CCH2CHC adsorbed on Ru(0001) by rev-vdW-DF2 → Bader net charge Q_ads -0.89 e, adsorbate-induced work function change, one adsorbate per 1.02 nm² -0.47 eV, highest harmonic vibrational frequency of the adsorbate 3031 cm^-1
surface reaction ScCp2Cl(ads) + AlI3(ads) → ScCp2(ads) + AlClI3(ads) on Al/Sc-terminated Al3Sc(111) by RPBE//rev-vdW-DF2 (remark: further bonds break past the saddle) → activation energy relative to the separately adsorbed reactants 1.04 eV
diamond cubic Si [Fd-3m], Al on Si's site next to S on Si's site, charge 0, spin 1/2, about Cs symmetry, nucleus: Si with 1 S at 2.30 Å and 3 Si at 2.34 to 2.38 Å, 4.16 Å from the atom with the most spin, mean of 2 alike by HSE06 hybrid DFT (remark: the isotropic part lacks core polarization) → isotropic HFCC of ²⁹Si -3.89 MHz, ²⁹Si dipolar hyperfine coupling T (A∥ = a_iso + 2T) -3.85 MHz
α-quartz SiO2 [P3221], Hf on Si's site next to interstitial H, charge 0, spin 1/2, about C1 symmetry, nucleus: O with 2 Si at 1.61 Å, 2.53 Å from the atom with the most spin by r2SCAN on HSE06 geometries (remark: this charge is never the stable one) → C_Q(¹⁷O) -5.24 MHz, integrated spin magnetization in the atom's Voronoi volume 0.015 electrons
rutile-phase TiO2, (001) film clamped to the lattice of WO2, space group I-4 by DFT (PBEsol) (remark: not checked against measurements) → strain energy with respect to the stress-free structure 168.2 meV per formula unit, avg. in-plane stress (tensile +, compressive −) 8.6 GPa, biaxial misfit strain (+ tensile, − compressive) 6.46 %
amorphous Si3N4 with surface densities of 4.3 NH2 and 4.3 NH per nm², H2O adsorbed on a full inhibitor layer of acetic acid (bound by AcOH + NH2* → C2H3O2* + NH3; 4.3 per nm²), 1.16 nm² cell by HSE06-D3(BJ)//r2SCAN+rVV10 (remark: r2SCAN+rVV10 missed its lab check on layers' densities and losses; one patch of a glass that a learned potential made; the slab has a lower form) → energy change on adsorption of the intact molecule (negative if bound) -0.57 eV
amorphous InGaZnO4 of low density (4.75 g/cm³), O atom (neighbours Ga at 1.84 Å (which has 4 O), Zn at 1.98 Å (4 O), In at 2.11 Å (5 O); 3.14 Å from the defect) at an O vacancy (charge +2; the missing O was bonded to 2 In and 1 Ga; nearest metals In at 2.2 Å, Ga at 2.3 Å, Zn at 2.8 Å and In at 3.3 Å) by LAK ΔSCF on r2SCAN geometries (remark: not checked against measurements; a learned potential made the glass; includes a lasting rearrangement of the glass; without the cell's charged background, about 0.2 eV higher per unit of positive charge) → O 1s core-level binding energy shift relative to the O average in the defect-free film 0.17 eV
reaction MoF2Cl4(g) + e⁻ → MoF2Cl3⁺(g) + Cl⁻(g) + e⁻ by PBE0-D3(BJ)//ωB97X-D3(BJ) (remark: not checked against measurements) → 0 K thermochemical limit for the reaction 7.31 eV
Mo2N(001) slab (β phase, Mo/N termination) with MoO(NH)(OH) adsorbed by rev-vdW-DF2 → O–H bond distance in the adsorbate 0.97 Å
the gas-phase dissociative electron attachment e⁻ + RhF2(NH2) → RhF(NH2) + F⁻ by ωB97M-V//ωB97X-D3(BJ) (remark: not checked against measurements; a ground state's spin is unsure) → 0 K thermochemical limit for the reaction 0.08 eV
gaseous TaI, name: tantalum monoiodide by ωB97M-V//ωB97X-D3(BJ) (remark: a ground state's spin is unsure; not a one-electron transition, so may not be a spectrum's first strong band) → ΔE_relax (anion, neutral geometry → anion geometry) -0.14 eV
the reaction Al(CH3CH(CH2)CH3)Cl* → Al(CH3CH(CH2)CH3)* + Cl* on Al-terminated θ-CuAl2(001) by harmonic transition-state theory on optB88-vdW//rev-vdW-DF2 (remark: the same calculation in rev-vdW-DF2 missed its lab check on barriers) → log10 of the rate constant of the forward reaction in s⁻¹ at 200 °C 7.7, log10 of the rate constant of the forward reaction in s⁻¹ at 300 °C 8.7, log10 of the rate constant of the forward reaction in s⁻¹ at 400 °C 9.3, log10(k_rev/s⁻¹) at 300 °C, per site at unit coverages 11.1
zinc-blende SiGe [F-43m], interstitial Si, an ordered alloy, charge +2, Td symmetry, local vibrational mode: the highest of 2 found about its light atoms, mostly of atoms other than the defect's Si, 3-fold degenerate by PBEsol at r2SCAN's lattice (remark: further local modes may be missing) → ω_harm (64-site cell, 1 k-point) 418 cm^-1
gas-phase oxidative addition Ru(C2H5)Cp(CO) + Si2H6 → Ru(C2H5)(SiH3)2Cp(CO) by ωB97X-D3(BJ) (remark: the bond is only partly broken in the product) → distance between the formerly bonded Si atoms in the product 2.80 Å, Mayer bond order between the formerly bonded Si atoms in the product 0.21, Ru-Si distance (shorter new bond in the product) 2.39 Å, Ru-Si Mayer bond order (shorter new bond in the product) 0.77, Ru-Si distance (longer new bond in the product) 2.40 Å, Ru-Si Mayer bond order (longer new bond in the product) 0.77
gas-phase dissociation InMeCl⁺ → InMe⁺ + Cl by ωB97M-V//ωB97X-D3(BJ) (remark: not checked against measurements) → dissociation energy at 0 K 3.26 eV
gallium zinc oxide (amorphous, 1 Ga per 2 Zn), O atom (neighbours Zn at 1.90 Å (which has 4 O), Zn at 1.91 Å (3 O), Zn at 1.93 Å (4 O); 2.94 Å from the defect) at an O vacancy holding two H (charge 0; as two H on metals; the missing O was bonded to 1 Ga and 3 Zn; nearest metals Zn at 1.6 Å, Ga at 1.9 Å, Zn at 1.9 Å, Zn at 3.0 Å and Zn at 3.2 Å) by r2SCAN meta-GGA (remark: such values missed their lab check; a learned potential made the glass) → ¹⁷O C_Q 4.77 MHz, quadrupole asymmetry parameter η 0.50
gas-phase reaction B(OMe)3 + H2S → B(OMe)2(SH) + MeOH by r2SCAN-D4//PBE0-D3(BJ) (remark: not checked against measurements; the barrier from the reactants' complex may be much higher) → ΔH‡ (298 K), one step, relative to separated reactants 100.4 kJ mol⁻¹
4H-carborundum, boron–arsenic complex (B_C–As_Si), 4H polytype, charge 0, on the C site with 4 Si at 1.89 Å and the Si site with 4 C at 1.89 to 1.90 Å by r2SCAN meta-GGA (remark: such values missed their lab check) → average change in silicon 2p binding energy from its perfect-crystal value for 3 atoms 2.4 Å from the defect center (initial-state approximation) -0.62 eV, average change in carbon 1s binding energy from its perfect-crystal value for 2 atoms 2.4 Å from the defect center (initial-state approximation) 0.66 eV, initial-state shift in C 1s core-electron binding energy (ΔCEBE) from its perfect-crystal value, for a single atom 2.5 Å from the defect center 0.66 eV, initial-state shift in Si 2p core-electron binding energy (ΔCEBE) from its perfect-crystal value, for a single atom 3.0 Å from the defect center 0.07 eV, average change in silicon 2p binding energy from its perfect-crystal value for 3 atoms 3.2 Å from the defect center (initial-state approximation) 0.07 eV, average change in carbon 1s binding energy from its perfect-crystal value for 3 atoms 3.9 Å from the defect center (initial-state approximation) -0.13 eV
isolated system of one neutral technetium atom and one neutral mercury atom, lowest electronic state found, head-on collision, by centre-of-mass energy by scalar-relativistic CCSD(T) (remark: not checked against measurements) → apsis of the collision at 1 eV 2.364 Å, apsis of the collision at 3 eV 2.126 Å, apsis of the collision at 10 eV 1.836 Å, apsis of the collision at 30 eV 1.549 Å, apsis of the collision at 100 eV 1.235 Å
reaction [In(H2O)6]³⁺ + CH2N5⁻ ⇌ [In(CH3N5)(OH)(H2O)4]²⁺ + H2O in aqueous solution, ligand, in any protonation state: 5-aminotetrazolate by ωB97M-V/SMD//B3LYP-D4 with 12 explicit outer waters plus a DLPNO-CCSD(T) correction found without them (remark: the same calculation in ωB97M-V/SMD missed its lab check; the method's mean absolute error on like measurements is 2.3 log units) → log K for binding at 25 °C 4.6
the reaction Si3H8* → SiH3SiHSiH3* + H* on Ru/Si-terminated CsCl-type RuSi(110) precovered with 1.2 dmbd per nm², 1.7 nm² cell, dmbd: 2,3-dimethylbutadiene by optB88-vdW//rev-vdW-DF2 (remark: the same calculation in rev-vdW-DF2 missed its lab check on clean surfaces' barriers; the surface itself rearranges; the clean surface was searched harder than the layer; the clean surface's cell may differ in width) → E_TS(covered) − E_TS(clean), both relative to the gas phase 0.30 eV
hydrolytic Si–N scission by the acid H3O⁺(aq) in a Si(NH2)2F-NHSiH3 cluster representing silicon nitride, 4 further explicit waters, etchant at 1 mol/L, an alternative to the lowest path found, associative path by r2SCAN-D4/SMD//B3LYP-D4 (remark: this method missed its lab check; a structure keeps a stray imaginary mode; ωB97M-V's Si-N barriers are far below those from measured etch rates) → effective activation Gibbs energy at 25 °C (maximum rise above the lowest preceding minimum, reactants included) 25.8 kJ mol⁻¹
isolated system of one neutral argon atom and one neutral thallium atom, lowest electronic state found, classical scattering by the repulsive part of the potential, Tl striking Ar at rest, by laboratory energy by scalar-relativistic r2SCAN (remark: not checked against measurements) → stopping cross section due to elastic nuclear collisions at 612 eV 798 eV Å², stopping cross section due to elastic nuclear collisions at 1835 eV 1440 eV Å², stopping cross section due to elastic nuclear collisions at 6116 eV 2580 eV Å², stopping cross section due to elastic nuclear collisions at 18348 eV 3980 eV Å²
iridium [Fm-3m, No. 225], Cu_Ir + C_i defect complex, 108-site supercell, 3.36 Å apart, sharing 3 host neighbours, C beside 6 Ir by RPBE on rescaled r2SCAN geometries (remark: not checked against measurements) → binding energy E_b (positive values indicate an attractive interaction) 0.227 eV